Simulation summary

formula; space group; case; method; remark; result
amorphous In-Ga-Zn oxide (In:Ga:Zn = 2:2:1); -; O atom (bonded to 2 In and 2 Ga at 1.88 to 2.45 Å), defect-free, quenched sample 6; r2SCAN with semicore states; "such values missed their lab check; a learned potential made the glass"; ¹⁷O QCC (C_Q) 4.44 MHz
*SiHF3 → *SiF3 + *H on the Co/Si-terminated CoSi(100) facet; -; -; optB88-vdW//rev-vdW-DF2; not checked against measurements; energy of reaction with all species adsorbed separately -0.06 eV
SnO2(110) (rutile, P4_2/mnm, clean surface); -; etch step CHF3(g) → CF2 (near the surface, with no covalent bond to it) + F (on 1 Sn) + H (on 1 O) (CHF3 breaking its C-F bond), periodic slab with a lateral area of 1.29 nm²; RPBE//r2SCAN+rVV10; "not checked against measurements; sensitive to the slab's thickness"; energy change on adsorption of the intact reactant (negative if bound) 0.08 eV
SiH3(NMe2) adsorbed on TiN(111), with a full layer of NH in the places of the next N; -; associative (non-dissociative) adsorption at 1.08 nm⁻²; r2SCAN+rVV10; an idealized termination; "E_def,surf 0.01 eV; adsorbate preparation energy 0.00 eV; adsorbate-surface interaction energy relative to the deformed fragments -0.49 eV; nonlocal correlation contribution to the adsorption energy (dispersion) -0.33 eV"
tetragonal RuO2; P4_2/mnm; hydrogen trapped by the oxygen vacancy, H coordinated by 3 Ru and 1 O, vacancy formation energy included, H referenced to H2 gas and removed O to elemental O; RPBE on rescaled r2SCAN geometries; "not checked against measurements; run without spin, though r2SCAN would give the crystal moments"; "heat of solution without zero-point correction 2.22 eV; solution energy E_sol with r²SCAN ZPE 2.27 eV"
low-density amorphous InGaZnO4 (mass density 5.24 g/cm³) containing an H_i defect; -; number of atoms: 168, sample index: 8; HSE06 + transition-state theory with r2SCAN prefactors; "a learned potential made the glass; the activation energy is too high, to judge by measurements"; "activation energy of diffusion for the defect in the +1 charge state, 100–400 °C 1.52 eV; log10 of the frequency factor D_0 for diffusion in cm²/s, charge +1, 100–400 °C -1.9"
gas-phase dissociative ionization e⁻ + Ga(Me-amd) → Ga⁺ + Me-amd + 2 e⁻; -; Me-amd: N,N'-dimethylacetamidinato; r2SCAN-D4//ωB97X-D3(BJ); not checked against measurements; thermochemical threshold E_th(0 K) 9.70 eV
α-cristobalite SiO2(101) with 4.9 Q³ silanols/nm²; -; "C atom (in C10H26HfN3; bonded to 2 H, N and C; one of 5 alike) of the adsorbed product of the step O-Hf(NEt2)3* → O-Hf(NHEt)(NEt2)2* + CH2=CH2 (earlier: Hf(NEt2)4 binds at O-H and loses NEt2 as HNEt2), adsorbed at an areal density of 0.61/nm²"; r2SCAN+rVV10; the product may have lower forms; "d(C–H) 1.10 Å; d(C–N) 1.45 Å; bonded C–C distance 1.52 Å; height z (z = 0 at the top heavy atom of the adsorbate-free surface) 2.5 Å"
free-standing (010) slab of monoclinic (P21/c) HfO2 with 6 cation layers; -; with 1 NH in place of 1 O per face in a 26 Å² surface unit cell; r2SCAN+rVV10; not checked against measurements; "layer-averaged bond length for cation layer 1 (layer 1 outermost, both faces averaged) 2.100 Å; layer-averaged bond length for cation layer 2 (layer 1 outermost, both faces averaged) 2.130 Å; layer-averaged bond length for cation layer 3 (layer 1 outermost, both faces averaged) 2.120 Å"
Ge-doped polar orthorhombic Hf0.25Zr0.75O2 (Pca2₁) with Ge on 6.25% of cation sites; -; unstressed, a single quasi-random Zr23Hf7Ge2O64 supercell, uniform P reversal in which polar and spacer layers trade places; PBEsol; not checked against measurements; "total energy change on polarization reversal with the dopant configuration frozen 0.3 meV per formula unit; spontaneous polarization P_s (half the switched charge along c) 45.0 μC/cm²"
beta-Si3N4; P6_3/m; complex formed by a substitutional B impurity at the Si site and a substitutional C impurity at the N site (B_Si–C_N), charge +2, on the N site with 3 Si at 1.73 Å, atom: N with 1 C at 1.35 Å and 2 Si at 1.87 to 1.89 Å, 1.3 Å from the defect; HSE06 ΔSCF on r2SCAN geometries; such values missed their lab check; "ΔE_B(N 1s) relative to the same site in the perfect lattice 3.14 eV; N 1s XPS chemical shift vs. the mean of all nitrogen sites in the defect-free crystal 2.84 eV"
4H-SiC; -; substitutional B impurity at the Si site (B_Si), ground-state configuration in each charge state; HSE06; "it may have changed its form; not checked against measurements"; (0/-1) charge transition level above the VBM at -2% biaxial strain in the (001) plane 0.255 eV
unsupported 10-cation-layer slab model of the rutile (P42/mnm) TiO2 (001) surface; -; 2×2 supercell, 12 H2O adsorbed on each surface per 84 Å² cell; r2SCAN+rVV10; "not checked against measurements; some molecules are loosely bound and turn easily; sensitive to the arrangement of H"; "avg. bond length (cation layer no. 1 from the higher-vacuum-level surface) 1.936 Å; avg. bond length (cation layer no. 2 from the higher-vacuum-level surface) 1.947 Å; avg. bond length (cation layer no. 3 from the higher-vacuum-level surface) 1.952 Å; avg. bond length (cation layer no. 4 from the higher-vacuum-level surface) 1.952 Å; avg. bond length (cation layer no. 5 from the higher-vacuum-level surface) 1.953 Å; avg. bond length (cation layer no. 6 from the higher-vacuum-level surface) 1.953 Å"
a-InGaZnO (In:Ga:Zn = 2:1:2); -; "O atom (bonded to 2 In and 2 Zn; 2.48 Å from the defect) at an O vacancy (charge +2; the missing O was bonded to 3 In; nearest metals In at 2.5 Å, In at 2.5 Å, In at 2.5 Å, In at 3.3 Å and Zn at 3.4 Å)"; LAK on r2SCAN geometries; "such values missed their lab check; a learned potential made the glass; includes a lasting rearrangement of the glass"; ¹⁷O QCC (C_Q) -1.43 MHz
reaction Mo(Cp)* → Mo(cyclo[CCHCHCHCH])* + H* on Mo(321); -; -; r2SCAN+rVV10//rev-vdW-DF2; this method puts whole depositions too far uphill; energy of reaction with all species adsorbed separately -0.58 eV
gaseous Ge(O)H2; -; name: dihydridooxogermanium; ωB97M-V//ωB97X-D3(BJ); -; "proportion of O 2p character in the vertically ionised molecular orbital 87 %; proportion of H 1s character in the vertically ionised molecular orbital 12 %; RMS radius of the orbital vacated by vertical ionization 1.2 Å"
silicon dangling bond back-bonded to three carbon atoms near the interface of SiO2 with the (11-20) face of 4H-SiC; -; 4H-SiC side, 0.8 Å from interface no. 1; TASK; "one site in one model; the same calculation in HSE06 failed its lab check"; "+1/0 trap level above the valence band edge of 4H-SiC 1.28 eV; 0/-1 trap level above the valence band edge of 4H-SiC 2.74 eV"
tetragonal RhTi2; I4/mmm; r2SCAN lattice parameters and atomic positions; LAK + Boltzmann transport with a constant mean free path; the same calculation in r2SCAN missed its lab check; "weak-field ordinary Hall coefficient at 295 K with the magnetic field along the a axis -1.07 ×10⁻¹⁰ m³/C; ordinary Hall coefficient R_0 in the low-field limit (T = 295 K, H ∥ c, negative for electrons) 4.55 ×10⁻¹⁰ m³/C; ordinary Hall coefficient R_0 in the weak-field limit at 295 K, averaged over directions (negative for electron-like carriers) 0.805 ×10⁻¹⁰ m³/C"
Σ33 (554)[1-10] symmetric tilt grain boundary in bcc Nb; -; -; LAK + Landauer transport; the same calculation in r2SCAN missed its lab check; "specific resistance 0.551 fΩ m²; ⟨R⟩, average electron reflection probability 50.4 %; G/A (Landauer) 0.9142 ×10¹⁵ S/m²"
orthorhombic PtLa; Cmcm; -; r2SCAN; not checked against measurements; Pt d-state weight in the summed PDOS at E_F 8 %
gas-phase reaction B(OEt)3 → B(OH)(OEt)2 + C2H4; -; -; PBE0-D3(BJ); -; "absolute wavenumber of the transition state's imaginary normal mode 1858 cm-1; d(C-H) of the breaking bond in the transition state 1.355 Å; d(O-C) of the breaking bond in the transition state 1.978 Å; d(O-H) of the forming bond in the transition state 1.306 Å"
P–Ir pair (neutral atoms, isolated); -; lowest state identified, spin-unrestricted SCF; scalar-relativistic r2SCAN; -; total spin squared ⟨S²⟩ at an interatomic distance of 2 Å 0.00
cubic ordered In0.75Al0.25As; P-43m; substitutional Sb impurity at the As site (Sb_As), alloy with ordered site occupancies; r2SCAN+rVV10; -; Bader charge of the Sb atom in charge state 0 -0.88 e
otherwise adsorbate-free Si(001)(2×1); -; "band of the twist of SiH2 bonded to two Si (mixed with the motion of the slab's own bonds; one mode per cell) at the reacting site before the step SiH2* → Si* + H2(g) (bridging the two atoms of one dimer (Si and Si)), lateral cell size 2.4 nm²"; r2SCAN+rVV10; -; contribution of the assigned motion to the band 80 %